Calculated properties

product-side complex of the gas-phase silylation Ti(CH$_3$CH(CH$_3$)O)4 + SiH$_4$ = Ti(CH$_3$CH(CH$_3$)O)3(SiH$_3$) + CH$_3$CH(CH$_3$)OH, S = 0 by PBE0-D3(BJ)//ωB97X-D3(BJ) (remark: not checked against measurements) -> H$_{rel}$ (298 K, separated reactants as zero) 92.5 kJ mol⁻¹
H interstitial near the HfO$_2$–Ge(001) interface, 3.9 Å into the Ge from interface 1, the upper (001) face of Ge against HfO$_2$, bonded to 1 Ge at charge +1, bonded to 1 Ge at charge -1 by HSE06 (remark: one site in one model; its depth differs with its charge) -> net spin moment, q = -1 0.00 μ_B, d(H–Ge), shortest bond of the H atom, q = -1 1.753 Å, IAO charge of the H atom, charge state -1 -0.15 e
pristine Pd(111), ordered monolayer of the amine C6H7N (R-NH2 → RNH2*, R = phenyl), surface density 4.36 molecules per nm², 2 in each cell by r²SCAN+rVV10 on rev-vdW-DF2 geometries (remark: not checked against measurements; r2SCAN+rVV10's magnetism here may be an artefact) -> work function of the unfunctionalized surface 5.34 eV
amorphous InGaZnO_x (In/Ga/Zn molar ratio 5/1/3), O atom (neighbours Zn at 1.92 Å (which has 4 O), Zn at 1.97 Å (4 O), Zn at 2.00 Å (4 O), In at 2.32 Å (6 O)), quenched structure 5, no defects, broadening of 1 eV, energy axis shifted so the ZnO peak matches experiment by r²SCAN with a full core hole (remark: not checked against measurements; a learned potential made the glass) -> O K-edge σ$_{abs}$ at peak 1 of 2 1.22 Mb, maximum cross-section σ$_{max}$ of O K-edge absorption peak 2 of 2 0.42 Mb
bcc W Σ13(510)[001] symmetric tilt GB with F solute, interstitial segregant, 3.91 atoms/nm² of boundary by PBEsol + SOC + Landauer transport (remark: the same calculation in r2SCAN missed its lab check on pure metals' clean boundaries; may not be converged) -> solute-induced increase in specific grain boundary resistance 1.05 fΩ m², Sharvin-corrected specific resistance 2.00 fΩ m², mean electron reflectance 61.9 %, ballistic Landauer conductance per unit area 0.3100 ×10¹⁵ S/m²
Si (001) 2x1 (clean surface), reaction H2O(g) → OH* + H* (dissociative adsorption) at facing atoms of two dimer rows (bare Si and bare Si), 2.36 nm² surface cell by r²SCAN+rVV10 (remark: this method missed its lab check on barriers; a state with two lone dangling bonds may have a lower, spin-polarized form) -> barrier height ΔE‡ referenced to the adsorbed reactant state 0.81 eV, TS energy relative to isolated reactants -0.14 eV, reverse barrier 2.42 eV
amorphous gallium-zinc oxide (1:5 Ga:Zn), Zn atom (bonded to 4 O at 1.93 to 2.12 Å), quenched structure 6, no defects by r2SCAN (remark: such values missed their lab check; a learned potential made the glass) -> electric quadrupole interaction constant C_Q(⁶⁷Zn) 24.4 MHz, quadrupolar asymmetry parameter η$_Q$ 0.45
amorphous InGaZnO_x (In/Ga/Zn molar ratio 2/1/1), Zn atom (bonded to 4 O; 3.30 Å from the defect) at an O vacancy with one H 2.9 Å away (charge -1; as H on metal; the missing O was bonded to 2 In, 1 Ga and 1 Zn; the metals nearest to the vacant site are Ga at 1.6 Å, In at 1.9 Å, Zn at 2.3 Å, In at 2.3 Å and Zn at 3.0 Å) by HSE06 on r²SCAN geometries (remark: such values missed their lab check; a learned potential made the glass; it may ionize in a larger cell; metals trap two of the electrons, and in HSE06 such forms are almost never as stable as charge +1) -> electric quadrupole interaction constant C_Q(⁶⁷Zn) 20.0 MHz
pristine Cu(110), ordered monolayer of the phosphonic acid C8H19O3P (R-PO(OH)2 → RPO3H* + ½ H2, R = octyl), surface density 3.72 molecules per nm², 1 in each cell by BEEF-vdW on rev-vdW-DF2 geometries (remark: not checked against measurements; a thicker slab binds a little more weakly) -> grafting energy per molecule from the vapour onto the ungrafted surface (favourable when negative) -1.90 eV
aluminum nitride [P6$_3$mc], C substituting for N at a c-type threading screw dislocation (TSD), b = [0001], line direction [0001], lowest-energy core found, one defect every 10.0 Å along the line by HSE06 on r²SCAN geometries (remark: not checked against measurements) -> ground-state charge of the core-segregated defect with E$_F$ at the middle of the band gap -1 e, ground-state charge of the defect in bulk material away from the dislocation, E$_F$ at the middle of the band gap -1 e, ε(+2/+1) − E$_{VBM}$,bulk at the core 2.09 eV, ε(+1/-1) − E$_{VBM}$,bulk at the core 2.76 eV, (+1/0) transition level above the bulk valence band maximum for the defect in bulk material 0.68 eV, (0/-1) transition level above the bulk valence band maximum for the defect in bulk material 1.67 eV
C interstitial at the asymmetric Σ27 (1 $\bar{4}$ 1)/($\bar{1}$1 $\bar{4}$ 5) grain boundary in fcc Ir (35.4° misorientation), site no. 3 of 148 in order of increasing energy from a machine-learning potential, 1.06 solutes per nm² by r²SCAN + Landauer transport (remark: this method missed its lab check on pure metals' clean boundaries; the solute changed the boundary's structure) -> solute-induced increase in specific grain boundary resistance 0.055 fΩ m², Sharvin-corrected specific resistance 0.678 fΩ m², mean electron reflectivity seen from the (1 $\bar{4}$ 1) grain 58.4 %, mean electron reflectivity seen from the ($\bar{1}$1 $\bar{4}$ 5) grain 57.5 %, ballistic Landauer conductance per unit area 0.8555 ×10¹⁵ S/m²
a shorted capacitor of wurtzite Al0.86Sc0.14N (0001) between Nb-ended NbN(111) electrodes, 8 cation planes thick, ordered alloy with zigzag chains of the rarer cation, rock-salt NbN strained to fit the film, abrupt single-domain model by TASK on r²SCAN+rVV10 geometries (remark: the same calculation in r2SCAN+rVV10 missed its lab check; includes any change in the interface's bonding) -> Φ$_n$(P away from electrode) − Φ$_n$(P toward electrode) -1.15 eV
zirconium orthosilicate [I4$_1$/amd], defect pair of a substitutional La impurity at the Zr site and an O vacancy, lowest-energy configuration for each charge state by HSE06 (remark: not checked against measurements) -> trace of the relaxation volume tensor for q = -1, E$_F$ at the VBM 12.2 Å3, relaxation volume for q = -1, E$_F$ at the CBM 7.8 Å3, change in formation energy per unit tensile biaxial strain in the (001) plane for charge state -1 with the Fermi level at the valence band maximum -209 meV/%, strain derivative of the defect formation energy for uniaxial stress along [100] (tensile strain positive), charge state -1, E$_F$ at the VBM, minimum over defect orientations -126 meV/%, upper limit over orientations of the formation energy vs. tensile strain slope, uniaxial stress along [100], charge -1, Fermi energy at the valence band edge -74 meV/%
wurtzite GaN [P63mc], Pb on Ga's site, charge 0, spin 1/2, about C3v symmetry, nucleus: Ga with 4 N at 1.92 to 1.96 Å, 3.96 Å from the atom with the most spin, mean of 6 alike by DD-PBE0 on HSE06 geometries (remark: the sign means little, as η is near 1) -> ⁶⁹Ga nuclear quadrupole coupling eQV_zz/h -5.89 MHz
gas-phase dissociative electron attachment e⁻ + CoF(iPr-amd) → Co(iPr-amd)⁻ + F, iPr-amd: N,N'-diisopropylacetamidinato by r²SCAN-D4//ωB97X-D3(BJ) (remark: not checked against measurements; a ground state's spin is unsure) -> thermodynamic energy threshold E$_{thr}$ at 0 K 5.02 eV
5-layer WSe$_2$ (stacking AbA, CaC, AcA, CaC, AcA), stacking order: bottom → top, anions: uppercase by optB86b-vdW (remark: not checked against measurements; sensitive to the choice of valence shells) -> binding energy per pair of adjacent layers 25.28 meV Å⁻²
a-SiO$_2$ with 4.1 surface OH sites per nm², band of the bend of OH bonded to Hf (mixed with the torsion of OH bonded to Si; one mode per cell) at the reacting site before the step O-H* + O-Hf(OH)3* → (O)2Hf(OH)2* + H2O (earlier: HfCl4 binds at O-H and loses Cl as HCl, then H2O replaces the grafted group's Cl with OH, releasing HCl (three times)), 1.5 nm² supercell by rev-vdW-DF2 (remark: not checked against measurements; one small patch, and a learned potential made the glass; less sure, as it couples to atoms that were held) -> absolute IR intensity A per cell (E-field perpendicular to the surface) 0.4 km/mol
Mg interstitial in a-HfO$_2$, charge state +2, averaged over the lowest-energy site in each cell by r2SCAN (remark: a learned potential made the glass) -> Bader charge on the Mg atom 1.75 e, net spin magnetization 0.0 μ_B
decomposition of adsorbed HCOOH to adsorbed HCO and adsorbed OH on Ru(10$\bar{1}$5) with 8.9 preadsorbed O atoms per nm², 1.35 nm² surface supercell by harmonic transition-state theory on r²SCAN+rVV10//rev-vdW-DF2 (remark: the same calculation in rev-vdW-DF2 missed its lab check on clean surfaces' barriers; the barrier may be too high, as the path starts above the reactants' lowest state; the layer rearranges into a higher form than its reference, and a lower one may exist; the search may have missed a lower arrangement of the layer; any barrier to entering the layer is left out) -> log10 γ (reaction probability per gas-phase collision with the surface, no blocking by the layer, 300 °C) -5.6
aqueous cleavage of the Si-H bond of SiF$_3$-H by HF with H$_3$O⁺, extra explicit H2O: 3, etchant: 1 mol/L, preassociated, mechanism: associative by B3LYP-D4/C-PCM (remark: this method missed its lab check) -> Gibbs free energy at 25 °C of the upper point relative to the lower point (points taken from the ωB97M-V barrier) 89.0 kJ mol⁻¹
the aqueous cleavage of the Ge-Ge bond of GeH2(GeH3)-GeH3 (a cluster model of germanium) by OH⁻, 4 further explicit waters, etchant at 1 mol/L, direct path with no adduct by PBE0-D3(BJ)/SMD//B3LYP-D4 (remark: this method missed its lab check; the change with temperature is unreliable; ωB97M-V's barriers for Ge and SiGe are far above those from measured etch rates) -> log10 of the reaction rate per bond in 1/s from the Eyring equation at 80 °C with 1 M etchant -4.2
glassy InGaZnO$_4$, O atom (bonded to 1 In and 2 Ga; 2.92 Å from the defect) at an O vacancy holding one H (charge -1; as H on metal; the missing O was bonded to 1 Ga and 3 Zn; nearest metals Zn at 1.6 Å, Zn at 1.8 Å, Ga at 1.9 Å, Zn at 2.0 Å and In at 3.4 Å) by HSE06 on r²SCAN geometries (remark: such values missed their lab check; a learned potential made the glass; metals trap two of the electrons, and in HSE06 such forms are almost never as stable as charge +1) -> ¹⁷O quadrupolar coupling constant C_Q 5.63 MHz
amorphous MgAl2O4, one triplet O2 molecule, at one cell's lowest site, centred 2.6 Å from the nearest atom of the undisturbed glass, closest contact O to Mg 2.45 Å by PBE0-D3(BJ) on r²SCAN+rVV10 geometries (remark: not checked against measurements; a learned potential made the glass; the search can miss sites where the gas takes an electron or reacts) -> solution energy (relative to the free gas, negative if bound) 0.58 eV
amorphous Ga-Zn oxide (Ga:Zn = 2:1), Zn atom (bonded to 4 O; 3.85 Å from the defect) at an O vacancy (charge 0; the missing O was bonded to 3 Ga; nearest metals Ga at 1.4 Å, Ga at 1.5 Å, Ga at 2.8 Å, Ga at 3.4 Å and Ga at 3.6 Å) by r2SCAN (remark: not checked against measurements; a learned potential made the glass; includes a lasting rearrangement of the glass; with the core hole its sign may differ) -> Zn 1s binding energy shift without final-state effects, relative to the Zn average in the defect-free film 0.37 eV, Zn 1s binding energy shift without final-state effects, relative to the same atom in the absence of the defect 0.10 eV
Ti2N [P42/mnm], Ga on Ti's site, rich limits set by the pure elements or spontaneous vacancies, ignoring other compounds by RPBE on r²SCAN geometries (remark: not checked against measurements) -> heat of solution of bulk gallium at the Ti-rich limit 3.00 eV, heat of solution of bulk gallium at the N-rich limit 1.22 eV
hydroxylated (0001) surface of hexagonal La$_2$O$_3$ with 10.0 OH groups per nm², C atom (in C9H24HfN3; bonded to 3 H and N; one of 3 alike) of the adsorbed product of the step O-H* + Hf(NEtMe)4 → O-Hf(NEtMe)3* + HNEtMe, adsorbed at a surface density of 0.83 × 10¹⁴ per cm² by r²SCAN on r²SCAN+rVV10 geometries (remark: one of several forms of this termination; the surface is metastable, as it has a lower form; the product may have lower forms; a little less sure, as it converged slowly) -> final-state Bader charge of C, including the core-hole charge -0.76 e, increase in the adsorbate's Bader electron population with the core hole (an overestimate of the charge transfer) 0.12
Si-doped AlP (F-43m, 7.6×10²⁰ cm⁻³, 3.12% of Al sites substituted), periodic dopants in charge state q = 0, undoped lattice parameters from r2SCAN, w/o SOC by r2SCAN (remark: not checked against measurements) -> band velocity renormalization v/v$_{undoped}$ at the Fermi surface (corrected for Brillouin-zone folding) 0.95, spectral weight of the unfolded band at the Fermi surface 92 %, fraction of the band's weight on silicon at the Fermi surface 6.1 %, fraction of the band on the replaced host atom prior to doping, at the Fermi surface 1.6 %
gaseous Zr(OMe)4, name: tetramethoxozirconium by CCSD(T)//ωB97X-D3(BJ) (remark: not checked against measurements; the ion is at best metastable) -> adiabatic electron affinity -0.55 eV, anion VDE 1.01 eV
prereaction complex for gas-phase formation of Mo(SiH$_2$Cl)(C$_6$H$_6$)Cl(CO)$_2$ from Mo(C$_6$H$_6$)(CO)$_2$ and SiH$_2$Cl$_2$ by oxidative addition (OA), S = 0 by PBE0-D3(BJ)//ωB97X-D3(BJ) (remark: not checked against measurements) -> H$_{rel}$ (298 K, separated reactants as zero) -173.7 kJ mol⁻¹
a regular Si-Si bond with added OH near the interface of SiO2 on Si0.75Ge0.25(001) strained to Si, 1.6 Å into the Si0.75Ge0.25 from interface 1 by HSE06 (remark: one site in one model; shallow levels aren't counted; a lower structure may be missing) -> thermodynamically stable charge state for all Fermi levels in the Si$_{0.75}$Ge$_{0.25}$ gap 1 e
clean RuO$_2$(110) surface with an adsorbed Au_5 cluster, energetically preferred flat adsorption geometry by PBEsol (remark: the slab's magnetism may be an artefact) -> minimum Au–Au distance within the cluster 2.57 Å, min. distance to a surface oxygen atom 2.15 Å, net Bader charge of the cluster 0.74 e, sum of the Hirshfeld spin moments of the cluster atoms 0.0 μ_B, binding energy of the cluster to the surface, relative to the free cluster in the same frozen geometry (positive if bound) 5.50 eV
In-doped layered hexagonal GaN (8.33% of cation sites, layers held flat), wz (0001) in-plane lattice, ε$_∥$ = -1%, 1 SQS, Ga$_{44}$In$_4$N$_{48}$ by PBEsol (remark: not checked against measurements) -> a-axis lattice parameter 3.180 Å, cell parameter c 5.296 Å